First-principles data

* orthorhombic Cu2GeSe3, +1% biaxial strain in the (010) plane: r2SCAN+SOC density of states within about 0.2 eV of the Fermi level 0.142 states/eV per atom
* ZrAs (space group R3m): r2SCAN density of states within about 0.2 eV of the Fermi level 0.251 states/eV per atom, mean Fermi velocity 3.281 10⁵ m/s, Drude plasma energy (mean over directions) 1.710 eV, Drude plasma energy (in the basal plane) 1.853 eV, Drude plasma energy (along c) 1.381 eV, resistivity times mean free path, ρλ (mean over directions) 55.17 10⁻¹⁶ Ω m²
* CdV4GaC2 (space group P-6m2): HSE06 density of states within about 0.2 eV of the Fermi level 0.311 states/eV per atom
* TiRhAg2 (space group I4/mmm), at 3 GPa: r2SCAN density of states within about 0.2 eV of the Fermi level 0.411 states/eV per atom, mean Fermi velocity 4.108 10⁵ m/s
* BaAu3 (space group R-3m): HSE06 density of states within about 0.2 eV of the Fermi level 0.243 states/eV per atom
* PtBiTe (space group Pmn21), +1.6% uniaxial strain along [001]: MVS density of states within about 0.2 eV of the Fermi level 0.533 states/eV per atom
* Hf4Nb4InGa (space group Cmmm): r2SCAN density of states within about 0.2 eV of the Fermi level 0.871 states/eV per atom
* V2Ni2PtPd (space group Pmm2), -1% biaxial strain in the (100) plane: OFR2 density of states within about 0.2 eV of the Fermi level 0.831 states/eV per atom, energy relative to the unstrained cell 3.298 meV/atom, mean in-plane stress, positive in tension -4.130 GPa
* Sb3AlNAs3 (space group Cm), on the lattice of In3AlNAs3: PBEsol density of states within about 0.2 eV of the Fermi level 0.417 states/eV per atom
* ZrAgGa5 (space group P4/mmm): r2SCAN density of states within about 0.2 eV of the Fermi level 0.354 states/eV per atom
* CaZn2Al2 (space group P4/nmm): r2SCAN (remark: doubtful) density of states within about 0.2 eV of the Fermi level 0.307 states/eV per atom
* NbAlCo4 (space group F-43m): r2SCAN density of states within about 0.2 eV of the Fermi level 1.169 states/eV per atom
* rock-salt NbC, +2% biaxial strain in the (110) plane: PBEsol density of states within about 0.2 eV of the Fermi level 0.372 states/eV per atom, mean Fermi velocity 7.897 10⁵ m/s, Drude plasma energy (mean over directions) 7.383 eV, resistivity times mean free path, ρλ (mean over directions) 7.282 10⁻¹⁶ Ω m², mean in-plane stress, positive in tension 11.96 GPa
* Co4CuAgAl2 (space group Cmmm), +1.5% biaxial strain in the (001) plane: r2SCAN density of states within about 0.2 eV of the Fermi level 0.403 states/eV per atom, spin polarisation near the Fermi level -13.65 %, largest spin moment on one atom 1.651 μB, energy relative to the unstrained cell 4.663 meV/atom, mean in-plane stress, positive in tension 3.904 GPa
* ScSe (space group P-6m2): r2SCAN density of states within about 0.2 eV of the Fermi level 1.381 states/eV per atom, mean Fermi velocity 2.294 10⁵ m/s, shear modulus (Hill average) 57.70 GPa, Young's modulus (Hill average) 141.7 GPa, elastic constant C11 140.8 GPa, elastic constant C12 52.10 GPa
* NiCo (space group Pm-3m): PBEsol density of states within about 0.2 eV of the Fermi level 1.799 states/eV per atom, mean Fermi velocity 2.200 10⁵ m/s, spin polarisation near the Fermi level -78.61 %, largest spin moment on one atom 1.717 μB; vs experimental value: NiCo (Fm-3m): ordered moment 1.8 μB (for Co, neutron diffraction)